Calculated properties

optB86b-vdW predicts that a bilayer of α-In2Se3-type In2S3 (fourfold side down) in AbBcA AcCbA stacking (sites lettered from the bottom, anions in capitals) (remark: not checked against measurements; rough, as the gap is nearly or fully closed; a layer's own planes slip at some shifts, so it may keep its form only by symmetry) has a dipole potential step (upper vacuum relative to lower vacuum) of -2568.1 mV.